Simulation summary

At the r2SCAN+rVV10 level, Ta3SBr7 (Cm) shows a compression modulus of 35 GPa.